With transition-state theory with Eckart tunneling on ωB97M-V//ωB97X-D3(BJ), we obtain for the gas-phase reaction Ru(C2H5)Cp(CO)2 + SiH(NH2)3 → RuHCp(CO)2 + Si(NH2)3(CH2CH3) (second reactant: a molecular model of a hydride on nitride; surface modeled: silicon nitride) (remark: not checked against measurements; part of the path wasn't followed, so the barrier may be higher) a log10 rate constant (cm3 molecule-1 s-1, 100 °C, high-P limit) of -40.6, a log10 rate constant (cm3 molecule-1 s-1, 200 °C, high-P limit) of -35.4, a log10 rate constant (cm3 molecule-1 s-1, 300 °C, high-P limit) of -32.0 and a log10 rate constant (cm3 molecule-1 s-1, 400 °C, high-P limit) of -29.5.
Calculations on the reaction of SiHCl3 with HI to form SiHCl2I and HCl in the gas phase with transition-state theory with Eckart tunneling on PBE0-D3(BJ)//ωB97X-D3(BJ) (remark: the same calculation in ωB97M-V missed its lab check on rates) yield a log10 rate constant (cm3 molecule-1 s-1, 100 °C, high-P limit) of -33.5, a log10 rate constant (cm3 molecule-1 s-1, 200 °C, high-P limit) of -29.1, a log10 rate constant (cm3 molecule-1 s-1, 300 °C, high-P limit) of -26.2 and a log10 rate constant (cm3 molecule-1 s-1, 400 °C, high-P limit) of -24.2.
Calculations on the gas-phase protolysis Ir(MeCp)(chd) + HCl → Ir(chd)Cl + MeCpH (MeCpH: 1-methylcyclopentadiene, chd: 1,3-cyclohexadiene) with transition-state theory with Eckart tunneling on r2SCAN-D4//ωB97X-D3(BJ) (remark: the same calculation in ωB97M-V missed its lab check on rates) yield a log10 rate constant (cm3 molecule-1 s-1, 100 °C, high-P limit) of -27.0, a log10 rate constant (cm3 molecule-1 s-1, 200 °C, high-P limit) of -24.1, a log10 rate constant (cm3 molecule-1 s-1, 300 °C, high-P limit) of -22.3 and a log10 rate constant (cm3 molecule-1 s-1, 400 °C, high-P limit) of -20.9.
With transition-state theory with Eckart tunneling on r2SCAN-D4//ωB97X-D3(BJ), we obtain for the metathesis reaction Ta(CH3)3Cl2 + Si2H6 → TaH(CH3)2Cl2 + CH3SiH2SiH3 in the gas phase (remark: not checked against measurements) a log10 rate constant (cm3 molecule-1 s-1, 100 °C, high-P limit) of -31.5, a log10 rate constant (cm3 molecule-1 s-1, 200 °C, high-P limit) of -28.1, a log10 rate constant (cm3 molecule-1 s-1, 300 °C, high-P limit) of -25.8 and a log10 rate constant (cm3 molecule-1 s-1, 400 °C, high-P limit) of -24.2.
With transition-state theory with Eckart tunneling on PW6B95-D3(BJ)//ωB97X-D3(BJ), we obtain for the gas-phase reaction CoCp(CO) + C6H5OH → CoH(OC6H5)Cp(CO) (second reactant: a molecular model of a phenolic hydroxyl; surface modeled: an oxidised carbon mask, or a resist) (remark: not checked against measurements; needs a change of spin, so may be far slower) a log10(k_∞/cm³ molecule⁻¹ s⁻¹) at 100 °C on the singlet surface of -30.0, a log10(k_∞/cm³ molecule⁻¹ s⁻¹) at 200 °C on the singlet surface of -27.2, a log10(k_∞/cm³ molecule⁻¹ s⁻¹) at 300 °C on the singlet surface of -25.4 and a log10(k_∞/cm³ molecule⁻¹ s⁻¹) at 400 °C on the singlet surface of -24.0.
With transition-state theory with Eckart tunneling on CCSD(T)//ωB97X-D3(BJ), we obtain for the gas-phase silylation Al(CH3)2Cl + SiH2Cl2 → Al(SiHCl2)(CH3)2 + HCl (remark: not checked against measurements) a log10 rate constant (cm3 molecule-1 s-1, 100 °C, high-P limit) of -39.2, a log10 rate constant (cm3 molecule-1 s-1, 200 °C, high-P limit) of -34.0, a log10 rate constant (cm3 molecule-1 s-1, 300 °C, high-P limit) of -30.5 and a log10 rate constant (cm3 molecule-1 s-1, 400 °C, high-P limit) of -28.1.
With transition-state theory with Eckart tunneling on r2SCAN-D4//ωB97X-D3(BJ), we obtain for the metathesis reaction TiI4 + Al(CH3)3 → Ti(CH3)I3 + Al(CH3)2I in the gas phase (remark: not checked against measurements; one step's saddle wasn't found in DFT; overstated, as the saddle lies below the reactants) a log10 rate constant (cm3 molecule-1 s-1, 100 °C, high-P limit) of -15.6, a log10 rate constant (cm3 molecule-1 s-1, 200 °C, high-P limit) of -15.3, a log10 rate constant (cm3 molecule-1 s-1, 300 °C, high-P limit) of -15.1 and a log10 rate constant (cm3 molecule-1 s-1, 400 °C, high-P limit) of -14.9.
With transition-state theory with Eckart tunneling on PW6B95-D3(BJ)//ωB97X-D3(BJ), we obtain for the gas-phase reaction HfCpCl3 + Si(NH2)4 → Hf(NHSi(NH2)3)CpCl2 + HCl (second reactant: a molecular model of an amino group; surface modeled: silicon nitride) (remark: not checked against measurements; the pair has a much lower bound form, so the molecule may stay on the site instead; another of the model's groups binds in the highest saddle, which may lie too low) a log10 rate constant (cm3 molecule-1 s-1, 100 °C, high-P limit) of -16.4, a log10 rate constant (cm3 molecule-1 s-1, 200 °C, high-P limit) of -16.6, a log10 rate constant (cm3 molecule-1 s-1, 300 °C, high-P limit) of -16.6 and a log10 rate constant (cm3 molecule-1 s-1, 400 °C, high-P limit) of -16.7.
Calculations on the gas-phase protolysis Ir(MeCp)(chd) + N2H4 → Ir(NH2NH)(chd) + MeCpH (MeCpH: 1-methylcyclopentadiene, chd: 1,3-cyclohexadiene) with transition-state theory with Eckart tunneling on r2SCAN-D4//ωB97X-D3(BJ) (remark: the same calculation in ωB97M-V missed its lab check on rates) yield a log10 rate constant (cm3 molecule-1 s-1, 100 °C, high-P limit) of -31.7, a log10 rate constant (cm3 molecule-1 s-1, 200 °C, high-P limit) of -28.2, a log10 rate constant (cm3 molecule-1 s-1, 300 °C, high-P limit) of -25.9 and a log10 rate constant (cm3 molecule-1 s-1, 400 °C, high-P limit) of -24.3.
With transition-state theory with Eckart tunneling on ωB97M-V//ωB97X-D3(BJ), we obtain for the gas-phase silylation TaF5 + SiH4 → Ta(SiH3)F4 + HF (remark: not checked against measurements) a log10 rate constant (cm3 molecule-1 s-1, 100 °C, high-P limit) of -39.0, a log10 rate constant (cm3 molecule-1 s-1, 200 °C, high-P limit) of -33.3, a log10 rate constant (cm3 molecule-1 s-1, 300 °C, high-P limit) of -29.5 and a log10 rate constant (cm3 molecule-1 s-1, 400 °C, high-P limit) of -26.8.
With transition-state theory with Eckart tunneling on ωB97M-V//ωB97X-D3(BJ), we obtain for the gas-phase reaction Al(CH3CH(CH3)O)(CH3)2 + Si(NH2)(OSiH3)3 → Al(NHSi(OSiH3)3)(CH3CH(CH3)O)(CH3) + CH4 (second reactant: a molecular model of an amino group on oxide; surface modeled: silicon oxynitride) (remark: not checked against measurements; overstated, as the saddle lies below the reactants) a log10 rate constant (cm3 molecule-1 s-1, 100 °C, high-P limit) of -19.1, a log10 rate constant (cm3 molecule-1 s-1, 200 °C, high-P limit) of -19.0, a log10 rate constant (cm3 molecule-1 s-1, 300 °C, high-P limit) of -18.9 and a log10 rate constant (cm3 molecule-1 s-1, 400 °C, high-P limit) of -18.8.
With transition-state theory with Eckart tunneling on ωB97M-V//ωB97X-D3(BJ), we obtain for the gas-phase oxidative addition Ir(acac)(cod) + H2O → IrH(acac)(cod)(OH) (acac: acetylacetonate, cod: 1,5-cyclooctadiene) (remark: this method missed its lab check on rates; may be far slower at low pressure) a log10 rate constant (cm3 molecule-1 s-1, 100 °C, high-P limit) of -33.0, a log10 rate constant (cm3 molecule-1 s-1, 200 °C, high-P limit) of -29.0, a log10 rate constant (cm3 molecule-1 s-1, 300 °C, high-P limit) of -26.3 and a log10 rate constant (cm3 molecule-1 s-1, 400 °C, high-P limit) of -24.3.